{"compound": "clean, 2×1-reconstructed (001) face of silicon", "system": "band of the Si-H stretch of SiH bonded to Ge and two Si (one mode per cell) at the reacting site after the step SiHCl3(g) → SiCl3* + H* (at the two atoms of one dimer (bare Si and bare Ge)), 2.4 nm² cell", "method": "rev-vdW-DF2", "remark": "not checked against measurements; the product may have lower forms", "surface-normal component of the infrared intensity per cell [km/mol]": 7.9}
{"compound": "solid Pt(C8H5F3NO)2 (C8H5F3NO has SMILES [O-]C(=Cc1ccccn1)C(F)(F)F)", "system": "molecular crystal, space group P-1, 2 formula units per primitive cell", "method": "PBE0-D4//rev-vdW-DF2", "remark": "the same calculation in rev-vdW-DF2 missed its lab check on differences between like compounds; melting and decomposition are ignored; this method overstates metal-organics' vapor pressures, on average over tenfold", "log10(p_vap/Pa) at 25 °C": -6.1, "log10(p_vap/Pa) at 150 °C": 0.9, "log10(p_vap/Pa) at 200 °C": 2.7, "log10(p_vap/Pa) at 250 °C": 4.1, "T_sub(P_vap = 1 Torr) [K]": 456}